First-principles data

Within HSE06 on r2SCAN geometries, an O atom (bonded to 4 In; to 3 In without the defect; 3.79 Å from the defect) at an O vacancy holding one H (charge -1; as H on metal; the missing O was bonded to 3 In and 1 Zn; nearest metals In at 1.7 Å, Zn at 2.1 Å, In at 2.5 Å, In at 2.6 Å and In at 3.4 Å) in amorphous In-Ga-Zn oxide (In:Ga:Zn = 5:1:3) (remark: such values missed their lab check; a learned potential made the glass; it may ionize in a larger cell; metals trap two of the electrons, and in HSE06 such forms are almost never as stable as charge +1) is found to have a ¹⁷O C_Q of 2.40 MHz. Within LAK on r2SCAN geometries, an O atom (bonded to 1 In and 3 Ga; to 1 In and 2 Ga without the defect; 2.75 Å from the defect) at interstitial H (charge -1; as a hydroxyl; nearest metals Ga at 2.4 Å, Ga at 2.4 Å, Ga at 2.5 Å, In at 2.7 Å and In at 2.9 Å) in amorphous In-Ga-Zn-O (In:Ga:Zn = 1:4:1) (remark: such values missed their lab check; a learned potential made the glass; metals trap two of the electrons, and in HSE06 such forms are almost never as stable as charge +1; includes a lasting rearrangement of the glass) is found to have a ¹⁷O C_Q of 2.96 MHz. Within LAK on r2SCAN geometries, an O atom (bonded to 1 In and 2 Ga; to 1 In and 3 Ga without the defect; 2.02 Å from the defect) at an O vacancy (charge +2; the missing O was bonded to 1 In and 2 Ga; nearest metals Ga at 1.9 Å, In at 2.5 Å, Ga at 2.7 Å, In at 3.4 Å and Ga at 3.5 Å) in amorphous ternary oxide containing indium and gallium in a mole ratio of 1 to 1 (remark: such values missed their lab check; a learned potential made the glass; includes a lasting rearrangement of the glass) is found to have a ¹⁷O C_Q of 3.78 MHz. An O atom (bonded to 3 Ga; 3.90 Å from the defect) at interstitial H (charge -1; as H on metal; nearest metals Ga at 1.6 Å, Ga at 2.1 Å, Ga at 2.8 Å, Ga at 2.8 Å and Ga at 3.5 Å) in amorphous Ga2O3 was studied in HSE06 on r2SCAN geometries (remark: such values missed their lab check; a learned potential made the glass; usually not the lowest form at this charge), where its ¹⁷O C_Q equals 5.02 MHz.